[r²SCAN+rVV10] Si(100)-(2×1) surface with one OH and one H per dimer and all OH groups aligned on one side of the row, inhibitor layer of aniline (bound by aniline → C6H6N* + H*, opening a bond of the surface), 1.18 nm² surface unit cell, packing density 0.8 molecules/nm² (remark: this layer may not form): highest occupied level of the slab (relative to vacuum) = -4.75 eV, lowest unoccupied level of the slab (relative to vacuum) = -3.16 eV
[r²SCAN+rVV10] amorphous SiO2 with 1.4 free OH per nm², etch step (*O)3Si(OH) + HF(g) → (*O)3SiF + H2O(g) (HF replacing OH), at the Si that starts bonded to O at 1.62, O at 1.64, O at 1.64 and O at 1.66 Å, whose 1.62 Å bond breaks, 1.45 nm² cell (remark: one patch of a glass that a learned potential made; one site of one small amorphous model; the surface is metastable, as it has a lower form): highest occupied level of the slab (before the step, relative to vacuum) = -8.00 eV, lowest unoccupied level of the slab (before the step, relative to vacuum) = -2.21 eV
[r²SCAN+rVV10] a-Si3N4 with 4.3 NH2/nm² and 4.3 NH/nm², inhibitor layer of butanoic acid (bound by nPrCOOH + NH2* → C4H7O2* + NH3), 1.16 nm² surface unit cell, packing density 0.9 molecules/nm² (remark: one patch of a glass that a learned potential made; the slab has a lower form): highest occupied level of the slab (relative to vacuum) = -4.57 eV, lowest unoccupied level of the slab (relative to vacuum) = -0.67 eV
[HSE06//r²SCAN+rVV10] amorphous HfO2 with an initial OH density of 6.7 × 10¹⁴ cm⁻², after adsorbing 3.3 × 10¹⁴ HCl cm⁻², 1.20 nm² supercell (remark: a rebuilt layer, which a real surface needn't reach; one patch of a glass that a learned potential made): highest occupied level of the slab (relative to vacuum) = -7.40 eV, lowest unoccupied level of the slab (relative to vacuum) = -1.88 eV